Calculated properties

According to HSE06@PBE, trigonal ordered Ge0.4Si0.6C (space group P3m1) (+3% biaxial strain in the (0001) plane) has a calculated smallest direct gap of 4.101 eV. At the HSE06@PBE level, orthorhombic Zn2TlNaF6 (space group Pmm2) (at 2.5 GPa) shows a calculated smallest direct gap of 5.644 eV. According to r²SCANh, tetragonal Zr2Sr2O5Te (space group I422) (at 2 GPa) has a calculated smallest direct gap of 2.527 eV. At the PBE level, rhombohedral Sn2ZnCdO6 (space group R3) shows a calculated smallest direct gap of 0.965 eV. According to PBE, trigonal GaIn4ScN6 (space group P3m1) has a calculated smallest direct gap of 0.474 eV. At the PBE level, SnSi5C6 (space group Cm) shows a calculated smallest direct gap of 1.487 eV. At the LAK level, P4S5 (space group P21/m) (+5.4% shear strain between [100] and [010]) shows a calculated smallest direct gap of 2.684 eV. At the PBE+D3(BJ) level, In2Ga2SSe3 (space group P3m1) (+2% biaxial strain in the (0001) plane, other dimensions held) shows a calculated smallest direct gap of 0.309 eV. At the PBE0@PBE level, monoclinic NbTaY2O8 (space group P2) (at 8 GPa) shows a calculated smallest direct gap of 6.623 eV. At the PBEsol level, marcasite-type osmium diantimonide (-2% uniaxial strain along [100]) shows a calculated smallest direct gap of 0.780 eV. According to TASK, hexagonal yttrium orthoaluminate (+4.5% biaxial strain in the (11-20) plane) has a calculated smallest direct gap of 5.645 eV. According to HSE06@PBE, InYAl2N4 (space group P-42m) (+1.5% biaxial strain in the (110) plane) has a calculated smallest direct gap of 2.754 eV. According to HSE06, monoclinic Al2InScN4 (space group P2/m) has a calculated smallest direct gap of 3.180 eV. At the r2SCAN level, tetragonal CdLiPO4 (space group I-4) (+1.6% biaxial strain in the (110) plane) shows a calculated smallest direct gap of 4.129 eV. At the PBE level, orthorhombic ordered Zr0.75Hf0.25O2 (space group Amm2) (-1.5% biaxial strain in the (001) plane) shows a calculated smallest direct gap of 4.393 eV. According to r²SCAN+D4, monoclinic Cs2O6IBr (space group Cm) has a calculated smallest direct gap of 3.466 eV. According to HSEsol, rhombohedral Al4GaAs4Sb (space group R3m) has a calculated smallest direct gap of 0.883 eV. At the HSEsol level, trigonal BiInS2 (space group P3m1) shows a calculated smallest direct gap of 2.164 eV. At the r2SCAN level, rhombohedral GaB4N5 (space group R3m) (+2% biaxial strain in the (10-10) plane, other dimensions held) shows a calculated smallest direct gap of 3.002 eV. At the PBEsol level, rhombohedral MgCaOS (space group R3m) (at 2.5 GPa) shows a calculated smallest direct gap of 2.152 eV. According to HSE06@PBE, monoclinic ordered MoS0.5Se1.5 (space group P2/m) (+4.5% shear strain between [010] and [001]) has a calculated smallest direct gap of 1.681 eV. According to HSE06@PBE, tetragonal SnCaCl4 (space group P4/nmm) has a calculated smallest direct gap of 4.153 eV. At the HSE06@PBE level, a sheet of MoS2 (-2.4% biaxial strain in its plane) shows a calculated smallest direct gap of 2.528 eV. According to PBE0@PBE, rhombohedral cesium hexafluorobromate (space group R-3) (-2.25% uniaxial strain along [0001], other dimensions held) has a calculated smallest direct gap of 6.135 eV.